{"formula": "SrPtSb", "sg": "P-6m2, #187", "case": "(0001) surface, Sr termination above PtSb", "xc": "r2SCAN+rVV10", "work function [eV]": 2.94}